Computed values

| Crystal | Space group | System | Theory | Remark | γ$_{surf}$ [J m⁻²] |
|---|---|---|---|---|---|
| Ta2Al | I41/amd | (001) surface, 19.4 Å film | PBEsol | - | 2.30 |
| ZnNiCaSr | R3m, no. 160 | (11$\bar{2}$0) surface, 6.3 Å film | AM05 | - | 1.04 |
| Fe$_{2}$La$_{2}$P$_{2}$N | C2/m, no. 12 | (110) surface, 6.9 Å film | PET-OMat-S (machine-learned potential) | - | 1.10 |
| Ti3Cu2Al4 | C2/m | (110) surface, 11.2 Å film | PET-OMAD-S (machine-learned potential) | - | 1.98 |
| InPdPtLa | R3m, no. 160 | (11$\bar{2}$0) surface, 6.9 Å film | HSE06 | doubtful: it includes the strain energy of another functional's geometry | 1.10 |
| ZnNi$_{2}$Co | R$\bar{3}$m, no. 166 | (10$\bar{1}$0) surface, 5.8 Å film | r²SCAN+rVV10 | doubtful: it includes the strain energy of another functional's geometry | 2.30 |
| AlZn$_{2}$PdPt$_{2}$Ti$_{3}$ | Amm2, no. 38 | (010) surface, 19.3 Å film | PBEsol | - | 2.35 |
| In3GaPAs3 | P3m1 | (11-20) surface, 4.2 Å film | HSE06 | - | 0.42 |
| Cu$_{5}$PdY$_{6}$ | Cmmm, no. 65 | (010) surface, 21.8 Å film | BEEF-vdW | doubtful: it includes the strain energy of another functional's geometry | 1.15 |
| Ca2AuBi | Fm-3m | (110) surface, 7.9 Å film | r²SCAN | - | 0.57 |
| OsFrF$_{6}$ | R$\bar{3}$, no. 148 | (11$\bar{2}$0) surface, 4.0 Å film | r²SCAN+D3(BJ)-ATM | doubtful: it includes the strain energy of another functional's geometry | 0.15 |
| Al$_{2}$FeMn | Fm$\bar{3}$m, no. 225 | (110) surface, 8.2 Å film | HSE06 | doubtful: it includes the strain energy of another functional's geometry | 0.96 |
| NiSbAs | Pmn21 | (010) surface, 9.8 Å film | PBEsol | - | 1.21 |
| InPd$_{2}$ | Pnma, no. 62 | (100) surface, 11.3 Å film | PET-OMAD-S (machine-learned potential) | - | 1.36 |
| SnPdScLi | F$\bar{4}$3m, no. 216 | (110) surface, 9.1 Å film | PBEsol | - | 1.30 |
| AgPdSrBa | F$\bar{4}$3m, no. 216 | (110) surface, 13.5 Å film | LDA | doubtful: it includes the strain energy of another functional's geometry | 0.57 |